DFT results

Compound, Space group, System, Functional, Remark, Result
RhGe, Pnma, +2.25% shear strain between [010] and [001], r2SCAN meta-GGA, -, density of states within about 0.2 eV of the Fermi energy 0.455 states/eV per atom; energy relative to the unstrained structure 1.953 meV/atom; τ_shear 1.818 GPa
VTiMoS6, P3m1, -, rVV10, "doubtful: the average over energy may be far from the value at the Fermi level itself, and can even change the other way", density of states within about 0.2 eV of the Fermi energy 0.376 states/eV per atom
Pt₂In, P6₃/mmc, -, r2SCAN meta-GGA, -, density of states within about 0.2 eV of the Fermi energy 0.269 states/eV per atom
Ba₂RuFeO₆, Fm3̄m, -, v2-sregTM, -, density of states within about 0.2 eV of the Fermi energy 0.497 states/eV per atom; near-EF spin polarization 68.28 %; maximum local spin moment 3.906 μB
β1-Cu₃Al, Fm3̄m, uniaxial strain ε = +0.5% along [111], HSE06 hybrid DFT, -, density of states within about 0.2 eV of the Fermi energy 0.211 states/eV per atom; ⟨vF⟩ 14.91 10⁵ m/s
Nb7Si, I4/mmm, -, DFT (PBEsol), -, density of states within about 0.2 eV of the Fermi energy 1.055 states/eV per atom
Ti₆Ge₂Pt, P6̄2m, -, HSE06 hybrid DFT, -, density of states within about 0.2 eV of the Fermi energy 0.623 states/eV per atom; polycrystalline shear modulus in the Voigt-Reuss-Hill approximation 72.67 GPa; Young's modulus E in the Hill approximation 188.0 GPa; single-crystal elastic constant C11 258.6 GPa; single-crystal elastic constant C12 104.4 GPa; single-crystal elastic constant C13 121.7 GPa
Ni₂B (dinickel boride), I4/mcm, -, LDA (VWN), -, density of states within about 0.2 eV of the Fermi energy 0.611 states/eV per atom
gamma-TiAl, P4/mmm, +3% shear strain between [110] and [001], HSE03, -, density of states within about 0.2 eV of the Fermi energy 0.612 states/eV per atom; ⟨vF⟩ 4.992 10⁵ m/s; energy relative to the unstrained structure 5.731 meV/atom; τ_shear 3.789 GPa
Nb₈Fe, Fmmm, at 2 gigapascals, DFT-LDA, -, density of states within about 0.2 eV of the Fermi energy 0.993 states/eV per atom
HfZr₂CoNi₂Al₃, Amm2, "biaxial ε∥ = +2%, (001) plane", SOGGA, -, density of states within about 0.2 eV of the Fermi energy 0.718 states/eV per atom; energy relative to the unstrained structure 8.376 meV/atom; mean in-plane stress σ∥ (positive = tensile) 4.386 GPa
WMo₂ReS₈, -, 2D form, GFN1-xTB (tight binding), -, density of states within about 0.2 eV of the Fermi energy 0.324 states/eV per atom
VPd₂, Immm, "biaxial ε∥ = +2%, (010) plane", MVS, -, density of states within about 0.2 eV of the Fermi energy 0.851 states/eV per atom; ⟨vF⟩ 3.776 10⁵ m/s
MoRu₃, Pmm2, "+2% strain along [010], no Poisson relaxation", SCAN, -, density of states within about 0.2 eV of the Fermi energy 0.891 states/eV per atom; ⟨vF⟩ 4.636 10⁵ m/s
CdSiN₂, R3̄m, cell parameters taken from CdCN₂, HSE06 hybrid DFT, -, density of states within about 0.2 eV of the Fermi energy 0.087 states/eV per atom
Mn₆ZnSnN₂, P4/mmm, -, DFT-LDA, -, density of states within about 0.2 eV of the Fermi energy 0.813 states/eV per atom; near-EF spin polarization -16.18 %; maximum local spin moment 0.827 μB